Computed values

L1₁-ordered CuPt, uniaxial strain ∥ [0001]: +1% by LDA (VWN) => density of states within about 0.2 eV of the Fermi level 0.436 states/eV per atom, mean Fermi velocity 7.386 10⁵ m/s
SnSi3CGe3 (Pmm2) by PBEsol => density of states within about 0.2 eV of the Fermi level 0.172 states/eV per atom
AuZn3 (R-3m), on the lattice of AuAg3 by SCAN (remark: doubtful) => density of states within about 0.2 eV of the Fermi level 0.301 states/eV per atom, mean Fermi velocity 10.95 10⁵ m/s
B82 InNi2, at 4 gigapascals by PBEsol (remark: doubtful) => density of states within about 0.2 eV of the Fermi level 0.637 states/eV per atom
CrNbCSi (R3m), +2% biaxial strain in the (0001) plane, other dimensions held by PBEsol => density of states within about 0.2 eV of the Fermi level 0.886 states/eV per atom, mean Fermi velocity 2.581 10⁵ m/s, spin polarisation near the Fermi level -10.65 %, largest spin moment on one atom 0.562 μB, energy relative to the unstrained cell 11.88 meV/atom, mean in-plane stress, positive in tension 7.761 GPa
Nb3C2 (P6_3/mmc), in the Zr3C2 lattice by optB88-vdW => density of states within about 0.2 eV of the Fermi level 0.956 states/eV per atom
Ba2Sb (I4/mmm) by PBE => density of states within about 0.2 eV of the Fermi level 0.607 states/eV per atom
BiCu4As (P4mm) by PBEsol => density of states within about 0.2 eV of the Fermi level 0.331 states/eV per atom